DFT results

compound, space group, system, functional, remark, density of states within about 0.2 eV of the Fermi level [states/eV per atom]
cubic perovskite SrNbO3, "Pm-3m, No. 221", (001)-plane biaxial strain: -0.5%, DFT (PBE), doubtful, 0.249